crystal; space group; theory; result
Cu1 In1 Mo2 O8; C2/c; DFT-r2SCAN; "nearest neighbours (Mo–O) 1.79 Å; nearest neighbours (Cu–O) 2.05 Å; nearest neighbours (In–O) 2.10 Å"
SrAg2SnSe4; I222; r²SCAN+rVV10; "nearest neighbours (Sn–Se) 2.53 Å; nearest neighbours (Ag–Se) 2.58 Å; nearest neighbours (Sr–Se) 3.30 Å"
Cu1 F4 Ni1; P2₁/c; r²SCAN+U; "nearest neighbours (Cu–F) 1.87 Å; nearest neighbours (Ni–F) 1.98 Å"
ordered CuIn₀.₅Ga₀.₅S₂; I-42m; DFT-r2SCAN; "nearest neighbours (Cu–S) 2.30 Å; nearest neighbours (Ga–S) 2.30 Å; nearest neighbours (In–S) 2.49 Å"